Calculated properties

Crystal; Space group; Method; Result
Sc4PdGa12; Im-3m, cubic; DFT-r2SCAN; "imaginary part of the interband dielectric function at 3 eV 18; imaginary part of the interband dielectric function at 5 eV 9.9"
Sc2ZrNi4Ge2Si2; Immm, orthorhombic; DFT-r2SCAN; "imaginary part of the interband dielectric function at 3 eV 13; imaginary part of the interband dielectric function at 5 eV 10"
Y2Ir3GaSi4; P-4m2, tetragonal; DFT-r2SCAN; "imaginary part of the interband dielectric function at 0.5 eV 74; imaginary part of the interband dielectric function at 0.75 eV 41; imaginary part of the interband dielectric function at 1 eV 28; imaginary part of the interband dielectric function at 1.25 eV 22; imaginary part of the interband dielectric function at 1.5 eV 20; imaginary part of the interband dielectric function at 2 eV 14"
Ni3AgSb8; R-3; DFT-r2SCAN; "imaginary part of the interband dielectric function at 3 eV 19; imaginary part of the interband dielectric function at 5 eV 5.1"
TiTaNiPd; P4mm, tetragonal; DFT-r2SCAN; "imaginary part of the interband dielectric function at 3 eV 17; imaginary part of the interband dielectric function at 5 eV 11"
Y2GaSi3; Imm2, orthorhombic; DFT-r2SCAN; "imaginary part of the interband dielectric function at 3 eV 13; imaginary part of the interband dielectric function at 5 eV 9.1"
TaAlB4; P6/mmm; DFT-r2SCAN; "imaginary part of the interband dielectric function at 0.5 eV 14; imaginary part of the interband dielectric function at 0.75 eV 17; imaginary part of the interband dielectric function at 1 eV 23; imaginary part of the interband dielectric function at 1.25 eV 26; imaginary part of the interband dielectric function at 1.5 eV 23; imaginary part of the interband dielectric function at 2 eV 22"
Ta2CuAu; P4mm; DFT-r2SCAN; "imaginary part of the interband dielectric function at 0.5 eV 47; imaginary part of the interband dielectric function at 0.75 eV 32; imaginary part of the interband dielectric function at 1 eV 27; imaginary part of the interband dielectric function at 1.25 eV 21; imaginary part of the interband dielectric function at 1.5 eV 23; imaginary part of the interband dielectric function at 2 eV 24"
YAgGa; P-62m; DFT-r2SCAN; "imaginary part of the interband dielectric function at 3 eV 12; imaginary part of the interband dielectric function at 5 eV 7.6"
Y2Pt6ZnB; R-3m, rhombohedral; DFT-r2SCAN; "imaginary part of the interband dielectric function at 0.5 eV 38; imaginary part of the interband dielectric function at 0.75 eV 29; imaginary part of the interband dielectric function at 1 eV 25; imaginary part of the interband dielectric function at 1.25 eV 25; imaginary part of the interband dielectric function at 1.5 eV 24; imaginary part of the interband dielectric function at 2 eV 23"
holmium digallide; P6/mmm, hexagonal; DFT-r2SCAN; "imaginary part of the interband dielectric function at 3 eV 14; imaginary part of the interband dielectric function at 5 eV 10"
ZnGa14Sn; P4/mmm, tetragonal; DFT-r2SCAN; "imaginary part of the interband dielectric function at 3 eV 4.7; imaginary part of the interband dielectric function at 5 eV 0.95"